Calculations on L10 TiGa (space group P4/mmm) with PBEsol yield a lowest optical phonon at the zone centre (negative if imaginary) of 199.9 cm⁻¹.
Calculations on In3GaSb4 (space group R3m, rhombohedral) (uniaxial [0001] strain of +1.5%) with PET-MAD-S 1.6 (machine-learned potential) yield an energy relative to the unstrained cell of 1.685 meV/atom and a uniaxial stress, positive in tension of 1.092 GPa.